Simulation summary

When a neutral Zr-site vacancy (V_Zr) in BaZrP2 [R-3m] (28-atom supercell, elemental reference states) is calculated with PBEsol, the defect formation energy is 7.18 eV.

We ran PBEsol on an Au dopant on a Cu site (Au_Cu) in MgYCu4 [F-43m] (sublattice concentration 1/16) and found that its substitutional energy is -0.71 eV.

We ran r2SCAN on ordered ScInTe0.75Se1.25 [Cm] and found that its E_form is -1.22 eV/atom.

We ran r2SCAN on a vanadium dopant on a Nb site in Nb3Te4 [P63/m] (sublattice concentration 1/12) and found that its cell parameter a is 10.77 angstrom, its lattice parameter c is 3.652 angstrom, its avg. dopant–NN distance (8 neighbors) is 2.836 angstrom and its ΔV_atom/V_atom is -0.807 %.

When CoIrAl2O8 [Immm] is calculated with r2SCAN, the Poisson's ratio (Hill) is 0.275, the longitudinal sound speed in the polycrystalline material is 8.027 km/s, the shear sound speed (polycrystalline) is 4.474 km/s and the Debye temperature (elastic) is 705.5 K.

We ran MACE-MPA-0 (machine-learned potential) on Ca4Ag2Ga [R-3m] and found that its volume per atom is 28.8 Å^3/atom.

When AgCuZn2 [R-3m] is calculated with PBEsol, the volume per atom is 14.0 Å^3/atom.

When the (11-20) surface of Ti3Cu4Al2 [P-3m1] (6.4 Å film) is calculated with PBEsol+DMFT, the long-time d-shell moment in the paramagnet (maximum over sites) is 0.656 μ_B, the largest instantaneous d-electron local moment is 1.771 μ_B and the quasiparticle mass enhancement is 1.488.

When CoPd3Ni3(110) surface [Imm2] (10.6 Å thick) is calculated with PBEsol, the electronic DOS in a window of about ±0.2 eV centered on the Fermi energy is 1.378 states/eV per atom, the spin polarisation in the vicinity of the Fermi level is -77.12 % and the largest atomic spin magnetic moment is 2.016 μ_B.

When ordered Ga0.75Al0.25As0.5Sb0.5 [Cmm2] is calculated with PBEsol, the calculated HOMO-LUMO gap is 0.085 eV.

We ran r²SCAN+D3(BJ) on Zn4Sb3PI4 [Cm] (remark: doubtful: it includes the strain energy of another functional's geometry) and found that its E_form is -0.49 eV/atom.

We ran r2SCAN on Bi2SbTe(11-20) surface [R-3m] (6.9 Å thick) and found that its electronic DOS in a window of about ±0.2 eV centered on the Fermi energy is 0.509 states/eV per atom.

We ran HSE06 on ordered RaI0.5Br3.5 [P1] (remark: doubtful: it includes the strain energy of another functional's geometry) and found that its ΔE_mix vs. P-1 RaI4 and P-1 RaBr4 is -34.62 meV atom⁻¹.

When MgCu2SnSe4 [P-42m] is calculated with PBEsol, the isotropic shear modulus μ (Hill approximation) is 20.28 GPa, the polycrystalline Young's modulus (Hill) is 54.76 GPa, the single-crystal elastic constant C11 is 77.45 GPa, the single-crystal elastic constant C12 is 53.40 GPa, the single-crystal elastic constant C13 is 52.02 GPa and the single-crystal elastic constant C33 is 77.25 GPa.

We ran r2SCAN on Pd3Te2(110) surface [Cmcm] (3.7 Å thick) and found that its mean nearest-neighbor separation is 2.550 angstrom, its film thickness (nucleus to nucleus) is 2.810 angstrom and its shortest interatomic contact is 2.537 angstrom.

We ran r2SCAN on ordered In0.8Al0.2N [R3m] and found that its cell parameter a is 3.445 angstrom and its lattice parameter c is 42.54 angstrom.

When ordered Mg0.25Zn0.75Se0.75Te0.25(11-20) surface [R3m] (10.3 Å thick) is calculated with HISS+SOC, the conduction band minimum below the vacuum level is 3.30 eV.

When Ti2Pt3Zn [C2/m] is calculated with HSE12, the electronic DOS in a window of about ±0.4 eV centered on the Fermi energy is 0.237 states/eV per atom, the spin polarisation in the vicinity of the Fermi level is 5.87 % and the largest atomic spin magnetic moment is 0.860 μ_B.

We ran r²SCAN+SOC on a S dopant on a P site (S_P) (8-fold site) in tungsten diphosphide [C2/m] (sublattice concentration 1/24) and found that its electronic DOS in a window of about ±0.4 eV centered on the Fermi energy is 0.298 states/eV per atom.

We ran r2SCAN on BaPd2Sn2(100) surface [P4/nmm] (7.1 Å thick) and found that its WF is 3.48 eV.

We ran HSE06+D3(BJ) on ordered Cd0.75Hg0.25O [Pmmm] and found that its calculated energy band gap is 0.00 eV.

We ran r2SCAN on ordered GaP0.5As0.5 [Pm] and found that its cell parameter a is 6.807 angstrom, its unit-cell edge length b is 3.931 angstrom, its lattice parameter c is 13.03 angstrom and its β angle of the conventional unit cell is 100.0 deg.

When a neutral O interstitial in Ca2Pt3Zn [R-3m] (24-atom cell, from the pure elements) is calculated with HSE06 (remark: doubtful: it includes the strain energy of another functional's geometry), the defect formation energy is -0.98 eV.

We ran LDA on a Ge dopant on a P site (Ge_P) (site 1 of 4) in ordered AlP0.625Sb0.375 [Amm2] (sublattice concentration 1/20) and found that its substitutional energy is 1.63 eV.

We ran r²SCAN+rVV10 on Bi substituting for Mo in MoReSn2S8 [P-6m2] (1 in 4) (remark: doubtful: the cells may differ in a second way, such as a distortion that only some of them made, so their differences needn't come from the stated change) and found that its electronic DOS in a window of about ±0.4 eV centered on the Fermi energy is 0.209 states/eV per atom.

We ran r2SCAN on Y2Au2Zn3 [C2/m] and found that its Zn–neighbour distance averaged over the 5 closest atoms is 2.678 angstrom.

We ran HSE06 on a neutral Se vacancy (next to 6 Sc) in CaSc4Se5 [C2/m] (30-atom cell, from the pure elements) (remark: doubtful: it includes the strain energy of another functional's geometry) and found that its defect formation energy is 4.10 eV.

When MgCu2In [Fm-3m] is calculated with r2SCAN, the electronic DOS in a window of about ±0.2 eV centered on the Fermi energy is 0.203 states/eV per atom and the average vF is 13.13 10⁵ m/s.

We ran SOGGA on PdAu8 [I4/mmm] (remark: doubtful: it includes the strain energy of another functional's geometry) and found that its E_form is -0.02 eV/atom.

We ran PET-MAD-S 1.6 (machine-learned potential) on CaAl2Te4 [I422] and found that its volume per atom is 31.9 Å^3/atom.

We ran optB88-vdW on a Pb dopant on a Sb site (Pb_Sb) (site 1 of 3) in Ba2AgZn3Sb4 [C222] (sublattice concentration 1/12) (remark: doubtful: it includes the strain energy of another functional's geometry) and found that its substitutional energy is 0.36 eV.

When a Pt dopant on a Cu site (Pt_Cu) in chalcopyrite copper aluminium disulphide (sublattice concentration 1/8) is calculated with HSE06 (remark: doubtful: it includes the strain energy of another functional's geometry), the substitutional energy is 2.06 eV.